Simulation summary

Hf at the [001] Σ13 (510) symmetric tilt grain boundary in bcc Mo, areal solute density 1/0.76 nm⁻² | r²SCAN (remark: not checked against measurements) | ΔE$_{seg}$,FS from substitutional bulk Mo, minimum-energy site on either fracture surface, negative if bound: -0.86 eV